bare Ru(0001), C atom (in C11H13Hf; bonded to 3 H and Hf, and to 3 Ru of the surface) of reacted HfCp2Me2 (split into C11H13Hf (on Ru) and CH3 (on Ru)), coverage 0.99 per nm² by RPBE ΔSCF on r2SCAN+rVV10 geometries (remark: its lab check passed, but had no case like this; other products may be lower) -> core-level C 1s binding energy (from the Fermi level, calibrated to one measured line) 284.92 eV
amorphous SiO2 with 4.1 OH groups/nm², C atom (in C9H24HfN3; bonded to 3 H and N; one of 3 alike) of the adsorbed product of the step O-H* + Hf(NEtMe)4 → O-Hf(NEtMe)3* + HNEtMe, adsorbed at an areal density of 0.69/nm² by PBEsol ΔSCF on r2SCAN+rVV10 geometries (remark: its lab check passed, but had no case like this; one small patch, and a learned potential made the glass; the surface is metastable, as it has a lower form; the product may have lower forms) -> core-level C 1s binding energy (from the vacuum level of the adsorbate-free surface, calibrated to one measured line) 291.07 eV
H:Si0.5Ge0.5(100)-(2×1) with both atoms of every dimer singly H-terminated, C atom (in C2H5Zn; bonded to 2 H, C and Zn) of reacted ZnEt2 (split into C2H5Zn (on Ge) and C2H5 (on Si)), adsorbed at an areal density of 0.82/nm² by PBEsol ΔSCF on r2SCAN+rVV10 geometries (remark: its lab check passed, but had no case like this; one random arrangement of the alloy; other products may be lower; a charge-transfer final state, so the main line may lie higher) -> core-level C 1s binding energy (from the vacuum level of the adsorbate-free surface, calibrated to one measured line) 288.71 eV
bare Cu(111) surface, C atom (bonded to 2 H and 2 C; one of 2 alike) of intact adsorbed BuNH2, adsorbed at an areal density of 1.14/nm² by PBEsol ΔSCF on r2SCAN+rVV10 geometries (remark: its lab check passed, but had no case like this; the hole is probably overscreened in this small cell) -> core-level C 1s binding energy (from the Fermi level, calibrated to one measured line) 285.04 eV
gaseous trimethoxy(methyl)silane (SiMe(OMe)3), C atom (bonded to 3 H and O; one of 3 alike), isolated molecular species by HSE06 ΔSCF on r2SCAN+rVV10 geometries -> core-level C 1s binding energy (from the vacuum level, calibrated to one measured line) 292.22 eV, core-level C 1s binding-energy shift (relative to C bonded to 4 H in gaseous CH4) 1.38 eV
clean bixbyite Y2O3(111) surface, C atom (in C2H3O2; bonded to 3 H and C) of reacted acetic acid (split into C2H3O2 (on Y) and H (on O)), adsorbed at an areal density of 0.52/nm² by r2SCAN ΔSCF on r2SCAN+rVV10 geometries (remark: its lab check passed, but had no case like this; other products may be lower) -> core-level C 1s binding energy (from the vacuum level of the adsorbate-free surface, calibrated to one measured line) 290.53 eV
bare W(110) surface, C atom (bonded to H, C and S, and to W of the surface; one of 2 alike) of intact adsorbed thiophene, adsorbed at an areal density of 0.88/nm² by PBEsol ΔSCF on r2SCAN+rVV10 geometries (remark: its lab check passed, but had no case like this; at best metastable, as a reacted form is lower) -> core-level C 1s binding energy (from the Fermi level, calibrated to one measured line) 284.26 eV
monoclinic HfO2(-111) hydroxylated to 2.3 bridged and 2.3 terminal OH groups/nm², C atom (bonded to 2 H, C and Al, and to Hf of the surface) of intact adsorbed AlEt3, adsorbed at an areal density of 0.76/nm² by PBEsol ΔSCF on r2SCAN+rVV10 geometries (remark: its lab check passed, but had no case like this; a bond of the surface opens) -> core-level C 1s binding energy (from the vacuum level of the adsorbate-free surface, calibrated to one measured line) 288.76 eV
bare Ir(111), C atom (bonded to H, 2 C and Co; one of 5 alike) of intact adsorbed CoCp(CO)2, coverage 0.98 per nm² by RPBE ΔSCF on r2SCAN+rVV10 geometries (remark: its lab check passed, but had no case like this; partly dissociated, with a bond stretched by over 18%; at best metastable, as a reacted form is lower) -> core-level C 1s binding energy (from the Fermi level, calibrated to one measured line) 284.36 eV
bare NiAl(110), C atom (bonded to 3 H and Al; one of 2 alike) of intact adsorbed AlMe2(OiPr), coverage 1.08 per nm² by RPBE ΔSCF on r2SCAN+rVV10 geometries (remark: its lab check passed, but had no case like this) -> core-level C 1s binding energy (from the Fermi level, calibrated to one measured line) 282.97 eV
(OH + H)/Si(100)-(2×1) (one pair per dimer, all OH on one side of the row), C atom (bonded to 3 H and C; one of 2 alike) of intact adsorbed AlMe2(OiPr), adsorbed at an areal density of 0.85/nm² by r2SCAN ΔSCF on r2SCAN+rVV10 geometries (remark: its lab check passed, but had no case like this) -> core-level C 1s binding energy (from the vacuum level of the adsorbate-free surface, calibrated to one measured line) 288.98 eV
4H-SiC(0001), with one OH on each top Si atom, C atom (in C8H26N4Zr; bonded to 3 H and N; one of 8 alike) of reacted Zr(NMe2)4 (turned into C8H26N4Zr (with H2 from the slab, on O)), coverage 1.02 per nm² by r2SCAN ΔSCF on r2SCAN+rVV10 geometries (remark: its lab check passed, but had no case like this; an idealized termination; other products may be lower) -> core-level C 1s binding energy (from the vacuum level of the adsorbate-free surface, calibrated to one measured line) 290.35 eV, core-level C 1s binding-energy shift (relative to the substrate's own line) 2.69 eV, initial-state part of the C 1s shift (relative to the substrate's own line) 0.88 eV, final-state (screening) part of the C 1s shift (relative to the substrate's own line) 1.81 eV